With HSE06-D3(BJ) on r2SCAN+rVV10 geometries, we obtain for the AcBbA BcCaB to AcBbA CaAbC sliding transition in a bilayer of α-In2Se3-type In2S3 with the fourfold sides facing (P⊥ = 2 GPa, sites bottom → top, anions uppercase) (remark: not checked against measurements; a layer's own planes slip at some shifts, so it may keep its form only by symmetry) a change in the electrostatic potential offset (upper vacuum plateau minus lower) of -64.8 mV and a switchable P_2D (half the absolute change in vertical dipole per area) of 0.287 pC/m.
Calculations on a bilayer of WSiGeN4 (N-Si-N-W-N-Ge-N from the bottom) on MoSi2N4 sliding from AbBcBbA BcCaCcB to AbBcBbA CaAbAaC stacking (sites lettered from the bottom, anions in capitals, strained to a common lattice) with HSE06-D3(BJ) on r2SCAN+rVV10 geometries (remark: not checked against measurements) yield a change in the electrostatic potential offset (upper vacuum plateau minus lower) of -284.3 mV and a switchable P_2D (half the absolute change in vertical dipole per area) of 1.259 pC/m.